{"formula": "amorphous S0.58Si0.27Ag0.15", "xc": "r²SCAN with HSE06's shift", "remark": "a learned potential made the glass", "refractive index n at λ = 1550 nm": 2.188}